DFT results

When BaCa5Te6 [C2/m] is calculated with r2SCAN+rVV10, the rms vibrational amplitude of Ba in the a direction at 298 K is 0.105 angstrom, the √⟨u_b²⟩ of Ba at 298 K is 0.105 angstrom, the rms displacement of Ba along c at 298 K is 0.104 angstrom, the rms vibrational amplitude of Ca in the a direction at 298 K is 0.115 angstrom, the √⟨u_b²⟩ of Ca at 298 K is 0.114 angstrom and the rms displacement of Ca along c at 298 K is 0.114 angstrom. When Sr2ZnSbP [P21/m, monoclinic] is calculated with r2SCAN+rVV10, the rms vibrational amplitude of Sb in the a direction at 298 K is 0.114 angstrom, the √⟨u_b²⟩ of Sb at 298 K is 0.092 angstrom, the rms displacement of Sb along c at 298 K is 0.120 angstrom, the rms vibrational amplitude of P in the a direction at 298 K is 0.105 angstrom, the √⟨u_b²⟩ of P at 298 K is 0.098 angstrom and the rms displacement of P along c at 298 K is 0.111 angstrom. When Na2BeF4 [P21/c] is calculated with r2SCAN, the rms vibrational amplitude of F in the a direction at 298 K is 0.127 angstrom, the √⟨u_b²⟩ of F at 298 K is 0.128 angstrom and the rms displacement of F along c at 298 K is 0.131 angstrom. We ran r2SCAN on V3GaC2 [P63/mmc, hexagonal] and found that its rms displacement of V along c at 298 K is 0.052 angstrom, its u_rms of V perpendicular to c at 298 K is 0.051 angstrom, its rms displacement of Ga along c at 298 K is 0.057 angstrom, its u_rms of Ga perpendicular to c at 298 K is 0.084 angstrom, its rms displacement of C along c at 298 K is 0.060 angstrom and its u_rms of C perpendicular to c at 298 K is 0.056 angstrom. When olivine-type lithium lutetium silicate is calculated with r2SCAN, the rms vibrational amplitude of Li in the a direction at 298 K is 0.150 angstrom, the √⟨u_b²⟩ of Li at 298 K is 0.154 angstrom, the rms displacement of Li along c at 298 K is 0.161 angstrom, the rms vibrational amplitude of Lu in the a direction at 298 K is 0.068 angstrom, the √⟨u_b²⟩ of Lu at 298 K is 0.064 angstrom and the rms displacement of Lu along c at 298 K is 0.070 angstrom. When Sr3Ga2Sb4 [C2/c, monoclinic] is calculated with r2SCAN+rVV10, the rms vibrational amplitude of Sr in the a direction at 298 K is 0.119 angstrom, the √⟨u_b²⟩ of Sr at 298 K is 0.110 angstrom, the rms displacement of Sr along c at 298 K is 0.141 angstrom, the rms vibrational amplitude of Ga in the a direction at 298 K is 0.113 angstrom, the √⟨u_b²⟩ of Ga at 298 K is 0.109 angstrom and the rms displacement of Ga along c at 298 K is 0.115 angstrom. We ran r2SCAN+U on Mn3CrO8 [P63mc] and found that its rms displacement of Mn along c at 298 K is 0.064 angstrom, its u_rms of Mn perpendicular to c at 298 K is 0.053 angstrom, its rms displacement of Cr along c at 298 K is 0.056 angstrom, its u_rms of Cr perpendicular to c at 298 K is 0.060 angstrom, its rms displacement of O along c at 298 K is 0.071 angstrom and its u_rms of O perpendicular to c at 298 K is 0.067 angstrom. We ran r2SCAN+rVV10 on Mn2TaS6 [C2/m, monoclinic] and found that its rms vibrational amplitude of Mn in the a direction at 298 K is 0.109 angstrom, its √⟨u_b²⟩ of Mn at 298 K is 0.088 angstrom, its rms displacement of Mn along c at 298 K is 0.129 angstrom, its rms vibrational amplitude of Ta in the a direction at 298 K is 0.117 angstrom, its √⟨u_b²⟩ of Ta at 298 K is 0.098 angstrom and its rms displacement of Ta along c at 298 K is 0.150 angstrom. We ran r2SCAN on LaAg3P2S8 [C2/c, monoclinic] and found that its rms vibrational amplitude of P in the a direction at 298 K is 0.114 angstrom, its √⟨u_b²⟩ of P at 298 K is 0.114 angstrom, its rms displacement of P along c at 298 K is 0.111 angstrom, its rms vibrational amplitude of S in the a direction at 298 K is 0.136 angstrom, its √⟨u_b²⟩ of S at 298 K is 0.135 angstrom and its rms displacement of S along c at 298 K is 0.135 angstrom. We ran r2SCAN+rVV10 on CsCuNpS3 [Cmcm, orthorhombic] and found that its rms vibrational amplitude of Cs in the a direction at 298 K is 0.122 angstrom, its √⟨u_b²⟩ of Cs at 298 K is 0.118 angstrom, its rms displacement of Cs along c at 298 K is 0.152 angstrom, its rms vibrational amplitude of Cu in the a direction at 298 K is 0.112 angstrom, its √⟨u_b²⟩ of Cu at 298 K is 0.127 angstrom and its rms displacement of Cu along c at 298 K is 0.092 angstrom. When MgTi2O2(PO4)2 [P21/c, monoclinic] is calculated with r2SCAN, the rms vibrational amplitude of P in the a direction at 298 K is 0.061 angstrom, the √⟨u_b²⟩ of P at 298 K is 0.060 angstrom, the rms displacement of P along c at 298 K is 0.067 angstrom, the rms vibrational amplitude of O in the a direction at 298 K is 0.090 angstrom, the √⟨u_b²⟩ of O at 298 K is 0.083 angstrom and the rms displacement of O along c at 298 K is 0.090 angstrom. When Rb2Al2Sb3 [C2/m, monoclinic] is calculated with r2SCAN+rVV10, the rms vibrational amplitude of Rb in the a direction at 298 K is 0.150 angstrom, the √⟨u_b²⟩ of Rb at 298 K is 0.168 angstrom, the rms displacement of Rb along c at 298 K is 0.144 angstrom, the rms vibrational amplitude of Al in the a direction at 298 K is 0.122 angstrom, the √⟨u_b²⟩ of Al at 298 K is 0.135 angstrom and the rms displacement of Al along c at 298 K is 0.116 angstrom. When double perovskite La2MgSnO6 is calculated with r2SCAN, the rms vibrational amplitude of Sn in the a direction at 298 K is 0.056 angstrom, the √⟨u_b²⟩ of Sn at 298 K is 0.056 angstrom, the rms displacement of Sn along c at 298 K is 0.056 angstrom, the rms vibrational amplitude of O in the a direction at 298 K is 0.082 angstrom, the √⟨u_b²⟩ of O at 298 K is 0.085 angstrom and the rms displacement of O along c at 298 K is 0.083 angstrom. We ran r2SCAN on CuZnP2O7 [P-1, triclinic] and found that its rms vibrational amplitude of P in the a direction at 298 K is 0.067 angstrom, its √⟨u_b²⟩ of P at 298 K is 0.064 angstrom, its rms displacement of P along c at 298 K is 0.079 angstrom, its rms vibrational amplitude of O in the a direction at 298 K is 0.090 angstrom, its √⟨u_b²⟩ of O at 298 K is 0.083 angstrom and its rms displacement of O along c at 298 K is 0.103 angstrom. We ran r2SCAN on Na3SnSi3O9F [C2/m] and found that its rms vibrational amplitude of F in the a direction at 298 K is 0.132 angstrom, its √⟨u_b²⟩ of F at 298 K is 0.121 angstrom and its rms displacement of F along c at 298 K is 0.130 angstrom. We ran r2SCAN+U on CoGa(BO3)2 [R-3] and found that its rms displacement of Co along c at 298 K is 0.050 angstrom, its u_rms of Co perpendicular to c at 298 K is 0.045 angstrom, its rms displacement of Ga along c at 298 K is 0.058 angstrom, its u_rms of Ga perpendicular to c at 298 K is 0.055 angstrom, its rms displacement of B along c at 298 K is 0.067 angstrom and its u_rms of B perpendicular to c at 298 K is 0.055 angstrom. We ran r2SCAN+rVV10 on ordered CuIn0.5Al0.5Te2 [I-42m, tetragonal] and found that its rms displacement of Cu along c at 298 K is 0.136 angstrom, its u_rms of Cu perpendicular to c at 298 K is 0.130 angstrom, its rms displacement of In along c at 298 K is 0.117 angstrom, its u_rms of In perpendicular to c at 298 K is 0.115 angstrom, its rms displacement of Al along c at 298 K is 0.106 angstrom and its u_rms of Al perpendicular to c at 298 K is 0.109 angstrom. When KCuZrS3 [Cmcm, orthorhombic] is calculated with r2SCAN, the rms vibrational amplitude of K in the a direction at 298 K is 0.123 angstrom, the √⟨u_b²⟩ of K at 298 K is 0.127 angstrom, the rms displacement of K along c at 298 K is 0.181 angstrom, the rms vibrational amplitude of Cu in the a direction at 298 K is 0.117 angstrom, the √⟨u_b²⟩ of Cu at 298 K is 0.119 angstrom and the rms displacement of Cu along c at 298 K is 0.098 angstrom. When sapphire (aluminium oxide) is calculated with r2SCAN, the rms displacement of Al along c at 298 K is 0.054 angstrom, the u_rms of Al perpendicular to c at 298 K is 0.053 angstrom, the rms displacement of O along c at 298 K is 0.059 angstrom and the u_rms of O perpendicular to c at 298 K is 0.056 angstrom. When NaSmGeO4 [Pnma] is calculated with r2SCAN, the rms vibrational amplitude of Ge in the a direction at 298 K is 0.071 angstrom, the √⟨u_b²⟩ of Ge at 298 K is 0.078 angstrom, the rms displacement of Ge along c at 298 K is 0.072 angstrom, the rms vibrational amplitude of O in the a direction at 298 K is 0.093 angstrom, the √⟨u_b²⟩ of O at 298 K is 0.097 angstrom and the rms displacement of O along c at 298 K is 0.091 angstrom. We ran r2SCAN on InHfTaO6 [P-31c, trigonal] and found that its rms displacement of O along c at 298 K is 0.076 angstrom and its u_rms of O perpendicular to c at 298 K is 0.073 angstrom. When AlPSe [C2/m] is calculated with r2SCAN+rVV10, the rms vibrational amplitude of Al in the a direction at 298 K is 0.140 angstrom, the √⟨u_b²⟩ of Al at 298 K is 0.099 angstrom, the rms displacement of Al along c at 298 K is 0.123 angstrom, the rms vibrational amplitude of P in the a direction at 298 K is 0.158 angstrom, the √⟨u_b²⟩ of P at 298 K is 0.106 angstrom and the rms displacement of P along c at 298 K is 0.121 angstrom. We ran r2SCAN on La3CuGeS7 [P63, hexagonal] and found that its rms displacement of La along c at 298 K is 0.091 angstrom, its u_rms of La perpendicular to c at 298 K is 0.084 angstrom, its rms displacement of Cu along c at 298 K is 0.140 angstrom, its u_rms of Cu perpendicular to c at 298 K is 0.093 angstrom, its rms displacement of Ge along c at 298 K is 0.077 angstrom and its u_rms of Ge perpendicular to c at 298 K is 0.089 angstrom. When Ti3O3N2 [Cm, monoclinic] is calculated with r2SCAN, the rms vibrational amplitude of Ti in the a direction at 298 K is 0.061 angstrom, the √⟨u_b²⟩ of Ti at 298 K is 0.063 angstrom, the rms displacement of Ti along c at 298 K is 0.064 angstrom, the rms vibrational amplitude of O in the a direction at 298 K is 0.069 angstrom, the √⟨u_b²⟩ of O at 298 K is 0.100 angstrom and the rms displacement of O along c at 298 K is 0.067 angstrom. We ran r2SCAN+rVV10 on SrTeO3·H2O [P21/c, monoclinic] and found that its rms vibrational amplitude of Sr in the a direction at 298 K is 0.118 angstrom, its √⟨u_b²⟩ of Sr at 298 K is 0.094 angstrom, its rms displacement of Sr along c at 298 K is 0.100 angstrom, its rms vibrational amplitude of H in the a direction at 298 K is 0.157 angstrom, its √⟨u_b²⟩ of H at 298 K is 0.192 angstrom and its rms displacement of H along c at 298 K is 0.160 angstrom. When TlFe3(SO4)2(OH)6 [R-3m, rhombohedral] is calculated with r2SCAN+U, the rms displacement of S along c at 298 K is 0.075 angstrom, the u_rms of S perpendicular to c at 298 K is 0.088 angstrom, the rms displacement of O along c at 298 K is 0.105 angstrom and the u_rms of O perpendicular to c at 298 K is 0.106 angstrom. We ran r2SCAN on CuBSeS [I212121] and found that its rms vibrational amplitude of Se in the a direction at 298 K is 0.071 angstrom, its √⟨u_b²⟩ of Se at 298 K is 0.070 angstrom, its rms displacement of Se along c at 298 K is 0.074 angstrom, its rms vibrational amplitude of S in the a direction at 298 K is 0.071 angstrom, its √⟨u_b²⟩ of S at 298 K is 0.073 angstrom and its rms displacement of S along c at 298 K is 0.075 angstrom. When Na2Gd2MgSi4O12F2 [P21/c, monoclinic] is calculated with r2SCAN, the rms vibrational amplitude of Mg in the a direction at 298 K is 0.073 angstrom, the √⟨u_b²⟩ of Mg at 298 K is 0.072 angstrom, the rms displacement of Mg along c at 298 K is 0.084 angstrom, the rms vibrational amplitude of Si in the a direction at 298 K is 0.069 angstrom, the √⟨u_b²⟩ of Si at 298 K is 0.068 angstrom and the rms displacement of Si along c at 298 K is 0.063 angstrom. When CsLiCrO4 [P21/c] is calculated with r2SCAN, the rms vibrational amplitude of Cr in the a direction at 298 K is 0.119 angstrom, the √⟨u_b²⟩ of Cr at 298 K is 0.128 angstrom, the rms displacement of Cr along c at 298 K is 0.117 angstrom, the rms vibrational amplitude of O in the a direction at 298 K is 0.164 angstrom, the √⟨u_b²⟩ of O at 298 K is 0.175 angstrom and the rms displacement of O along c at 298 K is 0.171 angstrom. When RhF3 (rhodium trifluoride) [R-3c, rhombohedral] is calculated with r2SCAN, the rms displacement of Rh along c at 298 K is 0.062 angstrom, the u_rms of Rh perpendicular to c at 298 K is 0.066 angstrom, the rms displacement of F along c at 298 K is 0.100 angstrom and the u_rms of F perpendicular to c at 298 K is 0.090 angstrom. When Sr2Mn2O5 [Pbam, orthorhombic] is calculated with r2SCAN+U, the rms vibrational amplitude of Sr in the a direction at 298 K is 0.079 angstrom, the √⟨u_b²⟩ of Sr at 298 K is 0.075 angstrom, the rms displacement of Sr along c at 298 K is 0.069 angstrom, the rms vibrational amplitude of Mn in the a direction at 298 K is 0.059 angstrom, the √⟨u_b²⟩ of Mn at 298 K is 0.061 angstrom and the rms displacement of Mn along c at 298 K is 0.055 angstrom. We ran r2SCAN on BaSr4Au2O8 [I4/mmm, tetragonal] and found that its rms displacement of Ba along c at 298 K is 0.101 angstrom, its u_rms of Ba perpendicular to c at 298 K is 0.083 angstrom, its rms displacement of Sr along c at 298 K is 0.088 angstrom, its u_rms of Sr perpendicular to c at 298 K is 0.097 angstrom, its rms displacement of Au along c at 298 K is 0.074 angstrom and its u_rms of Au perpendicular to c at 298 K is 0.070 angstrom.